First-principles data

When the (11-20) facet of copper aluminium diselenide (CuAlSe2) [R3m] (7.9 Å thick) is calculated with r2SCAN+rVV10, the ionization energy is 5.35 eV. We ran MS-B86bl on Y4Au3Al [Pmm2] and found that its density of states within about 0.4 eV of the Fermi level is 0.820 states/eV per atom. We ran N12 on V_{Pd}[0] in Ti4PdS8 [F-43m] (52-atom simulation cell, with respect to the elemental phases) and found that its formation energy is 0.06 eV. We ran r²SCAN on Se_{O} in spinel GeCu2O4 [I4_1/amd] (1 out of 16) and found that its net spin moment of the cell is 0.000 μB and its largest spin moment on one atom is 0.675 μB. When K substituting for La in LaPd4Se2 [P42/mnm] (1 in 4) is calculated with optB88-vdW (remark: doubtful), the substitution energy is 2.20 eV. When Ca2Sr6NiPd [Amm2] is calculated with HSE06, the density of states within about 0.4 eV of the Fermi level is 0.614 states/eV per atom, the shear modulus (Hill average) is 11.08 GPa, the Young's modulus (Hill average) is 27.15 GPa, the highest zone-centre vibration of the computed cell is 157.1 cm⁻¹, the energy of mixing from CaSr3Pd and CaSr3Ni in the I4mm structure is 0.141 meV/atom and the Poisson's ratio (Hill average) is 0.225. When In_{Cr} in beta-dichromium nitride [P-31m] (1 out of 18) is calculated with OFR2 (remark: doubtful: it includes the strain energy of another functional's geometry), the substitution energy is 2.72 eV. When V_{Ti}[0] in hafnium titanate (HfTiO4) [Pnc2] (24-atom simulation cell, with respect to the elemental phases) is calculated with HSE06, the formation energy is 16.86 eV.